r2SCAN+U run on CsMo(AsO4)2 (P-1) finished: distance to the convex hull = 39 meV per atom, calculated density = 4.04 g/cm3
r2SCAN+rVV10 run on C12H14Cl2N2OS (P-1) finished: ⟨V_Bader⟩(C) = 9.2 Å^3, ⟨V_Bader⟩(H) = 6.2 Å^3, ⟨V_Bader⟩(O) = 17.4 Å^3, ⟨V_Bader⟩(N) = 13.8 Å^3, ⟨V_Bader⟩(S) = 30.3 Å^3, ⟨V_Bader⟩(Cl) = 30.2 Å^3
r²SCAN run on MnFeAl2 (P4/mmm) finished: shear elastic modulus = 76.6 GPa, Young modulus = 189 GPa, ν = 0.24, calculated density = 5.12 g/cm3, bulk modulus = 119 GPa, universal anisotropic index = 2.0
r²SCAN run on CuGeSbO5 (C2/c) finished: C46 = 7.1 GPa
r²SCAN run on Rh2Ir7Pt (P-1) finished: average interband contribution to Im(ε) in the 800–2500 nm range = 71
r2SCAN+U run on Ba2BiMnO6 (Fm-3m) finished: optical dielectric constant (real part, 633 nm) = 4.7, imaginary relative permittivity (2nk) at 633 nm = 6.5
r2SCAN+U run on SrLaCoMnO6 (Cm) finished: electron effective mass m_e* at 2° from c = 6.8 mₑ, b-axis electron effective mass = 6.9 mₑ, electron eff. mass (2° off the (100) normal) = 43 mₑ
r2SCAN+rVV10 run on Sn2Sb2Te5 (P-3m1) finished: B/G ratio = 1.77, v_l = 2.95 km s⁻¹, v_t = 1.68 km s⁻¹, average acoustic velocity = 1.86 km s⁻¹, Debye temperature T_D = 174 K, minimum lattice thermal conductivity κ_min = 0.34 W m-1 K-1
r²SCAN run on CaLaPt2Zn2 (P-3m1) finished: volume-normalized absorption cross section of a small nanosphere in water (400–700 nm) = 22 μm²/μm³, volume-normalized absorption cross section of a small nanosphere in water (700–1350 nm) = 6.1 μm²/μm³
r²SCAN run on Sc2CuAu2ZnAl2 (P-4m2) finished: theoretical band-gap energy (incl. SOC) = 0.00 eV
r²SCAN run on NbPdBi (I4/mmm) finished: (ρλ)_max (worst transport axis) = 32.9 ×10⁻¹⁶ Ω m²
r2SCAN+rVV10 run on CaPb2SnSe4 (P2/m) finished: average QTAIM charge of Ca = 1.49 e, average QTAIM charge of Pb = 0.95 e, average QTAIM charge of Sn = 0.95 e, average QTAIM charge of Se = -1.08 e